Calculated properties

We ran LAK on r2SCAN geometries on a Zn atom (bonded to 4 O; 3.36 Å from the defect) at an O vacancy holding one H (charge -1; as H on metal; the missing O was bonded to 1 Ga and 2 Zn; nearest metals Ga at 1.8 Å, Zn at 2.1 Å, In at 2.5 Å, Zn at 3.0 Å and Zn at 3.4 Å) in amorphous InGaZnO4 (remark: such values missed their lab check; a learned potential made the glass; metals trap two of the electrons, and in HSE06 such forms are almost never as stable as charge +1; includes a lasting rearrangement of the glass) and found that its quadrupole coupling C_Q of ⁶⁷Zn is -21.8 MHz.